DFT results

Al2Co2AuFeTi2 (P-4m2) was studied in PBEsol+DMFT (remark: not the ground state), where its max. long-lived d moment (PM state) equals 0.731 μ_B, its maximum instantaneous local moment of a d shell equals 1.684 μ_B and its mass enhancement m*/m equals 1.907.
Within PBEsol+DMFT, Ni4Pt2Fe3Mn3 (P2/m) is found to have a max. long-lived d moment (PM state) of 3.475 μ_B and a maximum instantaneous local moment of a d shell of 3.648 μ_B.
Within PBEsol+DMFT, Pd2CoTi2Si4 (P-3m1) (+1.6% uniaxial strain along [11-20], other dimensions held) is found to have a max. long-lived d moment (PM state) of 0.214 μ_B, a maximum instantaneous local moment of a d shell of 1.629 μ_B and a mass enhancement m*/m of 1.160.
Co3FeN (Pm-3m) (+2.4% uniaxial strain along [110]) was studied in PBEsol+DMFT, where its max. long-lived d moment (PM state) equals 2.821 μ_B and its maximum instantaneous local moment of a d shell equals 2.941 μ_B.
Within PBEsol+DMFT, Ru7V (Fm-3m) is found to have a max. long-lived d moment (PM state) of 0.143 μ_B, a maximum instantaneous local moment of a d shell of 1.837 μ_B and a mass enhancement m*/m of 1.220.
Within PBEsol+DMFT, ZrCrPt6 (P4/mmm) is found to have a max. long-lived d moment (PM state) of 3.790 μ_B and a maximum instantaneous local moment of a d shell of 3.971 μ_B.
PdSrBr6 (R-3) was studied in PBEsol+DMFT, where its max. long-lived d moment (PM state) equals 0.022 μ_B and its maximum instantaneous local moment of a d shell equals 1.012 μ_B.
Within PBEsol+DMFT, TiWS4 (P-6m2) is found to have a max. long-lived d moment (PM state) of 0.099 μ_B, a maximum instantaneous local moment of a d shell of 1.473 μ_B and a mass enhancement m*/m of 1.076.